1. SrTl2NaBr5 [#36]: r2SCAN+rVV10 average atomic basin volume of sodium from Bader analysis 9.8 Å³, average atomic basin volume of thallium from Bader analysis 32.6 Å³, average atomic basin volume of strontium from Bader analysis 19.5 Å³, average atomic basin volume of bromine from Bader analysis 40.5 Å³
2. TlPuHF6 [P1]: DFT (r2SCAN) local magnetic moment on Pu 3.44 Bohr magnetons
3. PuU3Tl3Te8 [#166]: r2SCAN+rVV10 magnitude of ms(U) with SOC 2.43 Bohr magnetons, magnitude of ms(Pu) with SOC 4.82 Bohr magnetons, net spin magnetic moment including spin–orbit interaction 12.55 μB per formula unit
4. Au2Sr6N [#14]: DFT (r2SCAN) unscreened plasma frequency 2.08 eV, r.m.s. Fermi speed 3.25 ×10⁵ m/s, product of resistivity and mean free path 39.4 ×10⁻¹⁶ Ω m², minimum plasma frequency 1.93 eV, max. plasma freq. 2.16 eV, ρ0λ along the best axis 36.8 ×10⁻¹⁶ Ω m²
5. PdSrSi2 [#63]: DFT (r2SCAN) ρλ figure of merit along the worst transport axis 27.4 ×10⁻¹⁶ Ω m²
6. KCaF3 [Pnma]: DFT (r2SCAN) average Bader charge of K 0.89 e, average Bader charge of Ca 1.66 e, average Bader charge of F -0.85 e
7. La2S3 [R-3c]: r2SCAN+rVV10 hole eff. mass (ab plane) 3.0 m0, hole effective mass along the c axis 2.6 m0
8. C9H6BrNO2 [#14]: r2SCAN+rVV10 shifted to the HSE06 gap refractive index at 589 nm for light polarized at 4° to a 1.54, refractive index along the b axis at 589 nm 2.00, principal refractive index at 589 nm (axis nearly normal to the ab plane) 2.14
9. ZnCdAsBr [#160]: r2SCAN+rVV10 opaque-surface solar absorptance α_sol 76 %, visible light transmission (VLT) through a 10 nm film 68 %, hyperbolic bandwidth 0.00 eV, average interband ε₂ between 800 and 2500 nm 0.54
10. SnMgSr2S5 [#36]: r2SCAN shifted to the HSE06 gap n∞ 2.31, electronic contribution to the dielectric constant 5.36, RI at 589 nm 2.46, long-wavelength Δn 0.123, birefringence (λ = 589 nm) 0.152, optical absorption edge at 1 μm⁻¹ (direct transitions only) 1.78 eV
11. La8RuPd2 [C2/m]: DFT (r2SCAN) E_form -0.38 eV atom⁻¹
12. ZrHfAs2Se2 [#44]: DFT (r2SCAN) 44 component of the elastic stiffness tensor in Voigt notation 61.7 GPa, 55 component of the elastic stiffness tensor in Voigt notation 84.6 GPa, 66 component of the elastic stiffness tensor in Voigt notation 56.6 GPa
13. SiSe [Cmc21]: r2SCAN+SOC valence-band spin splitting 19 meV, spin splitting of the conduction band 0.00 meV, spin-splitting strength α in the conduction band 0.11 eV Å
14. Hf15CaO31 [#1]: r2SCAN shifted to the HSE06 gap refractive index at 589 nm for light polarized at 37° to a 2.09, refractive index at 589 nm at 17° to the c axis 2.10, refractive index at 589 nm in a direction 37° from the b axis 2.14
15. CaAu4In2Al [R-3m]: DFT (r2SCAN) imaginary part of the interband dielectric function at 0.5 eV 71, imaginary part of the interband dielectric function at 0.75 eV 62, imaginary part of the interband dielectric function at 1 eV 48, imaginary part of the interband dielectric function at 1.25 eV 27, imaginary part of the interband dielectric function at 1.5 eV 24, imaginary part of the interband dielectric function at 2 eV 26
16. La4O [Pm-3m]: r2SCAN+rVV10 average atomic basin volume of lanthanum from Bader analysis 31.3 Å³, average atomic basin volume of oxygen from Bader analysis 12.8 Å³
17. orthorhombic Pr2SiO4Te: DFT (r2SCAN) average Bader charge of Pr 2.15 e, average Bader charge of Si 3.29 e, average Bader charge of O -1.60 e, average Bader charge of Te -1.18 e
18. AgPS3 [C2/m]: DFT (r2SCAN) occupation n_4d per Ag atom 9.9, mean energy of the filled silver 4d states measured from the valence band edge -2.88 eV, occupation n_3p per P atom 2.8, occupation n_3p per S atom 4.5, mean energy of the filled sulfur 3p states measured from the valence band edge -3.11 eV
19. Zn9Ni2Ca3 [#71]: DFT (r2SCAN) shortest Zn–Zn distance 2.47 Å, NN Ni–Zn separation 2.50 Å, NN Ca–Zn separation 2.95 Å, NN Ca–Ni separation 2.99 Å
20. K3Ag3ZnF8 [R-3m]: r2SCAN shifted to the HSE06 gap n∞ 1.52, electronic contribution to the dielectric constant 2.31, RI at 589 nm 1.53, long-wavelength Δn 0.007, birefringence (λ = 589 nm) 0.009, νd 56
21. Sn2Au2Y [#11]: DFT (r2SCAN) calculated band gap with SOC 0.00 eV
22. Ni2TlSbO6 [#146]: r2SCAN+U shifted to the HSE06 gap calculated optical absorption onset relative to Eg 0.43 eV, optical absorption edge at 10 μm⁻¹ (direct transitions only) 3.47 eV, optical absorption coefficient for vertical transitions at a wavelength of 589 nm 0.31 per μm, limiting efficiency of a 0.5-micrometre-thick solar cell based on the direct absorption spectrum 13.6 %
23. Rh5Sc3 [#65]: DFT (r2SCAN) average Bader charge of Sc 1.57 e, average Bader charge of Rh -0.94 e
24. IrPCl2 [P3m1], 193Ir Mössbauer spectrum: r2SCAN+rVV10 isomer shift at Ir nuclei with respect to a metallic Ir absorber 0.09 mm/s
25. Ga2PbCl6 [#15]: r2SCAN+rVV10 average Bader charge of Pb 1.28 e, average Bader charge of Ga 1.13 e, average Bader charge of Cl -0.59 e
26. Al3Zn [#166]: DFT (r2SCAN) occupation n_3d per Zn atom 9.9, zinc 3d band centre (filled states only, Fermi level at zero) -7.92 eV, occupation n_3p per Al atom 2.3, aluminum 3p band centre (filled states only, Fermi level at zero) -4.52 eV
27. PuHICl [#160]: r2SCAN+rVV10 electron density-of-states effective mass 22 m0, effective density of states in the conduction band at 300 K 2.6e+21 per cm³, energy separation to the next conduction band of the same spin 0.00 eV, hole effective mass mp* 38 m0, hole density-of-states effective mass 19 m0, VB effective density of states at 300 K 2.1e+21 per cm³
28. PdNb4Ta5 [#123]: DFT (r2SCAN) abs. cross section per particle volume (small sphere in water, 400–700 nm) 16 μm²/μm³, abs. cross section per particle volume (small sphere in water, 700–1350 nm) 3.5 μm²/μm³
29. Au15Ca2Sb2 [#166]: DFT (r2SCAN) E_form -0.26 eV atom⁻¹
30. NaN4H12B [#9]: DFT (r2SCAN) r2SCAN gap without SOC 5.69 eV
31. ReCe4Br5 [#12]: r2SCAN+U N_5d(EF) of Ce in states/(eV·Ce atom) 0.50, N_4f(EF) of Ce in states/(eV·Ce atom) 0.11, N_5d(EF) of Re in states/(eV·Re atom) 0.32, N_4p(EF) of Br in states/(eV·Br atom) 0.039
32. RuInBiO6 [#163]: DFT (r2SCAN) total DOS at the Fermi energy calculated with SOC 0.15 per eV per atom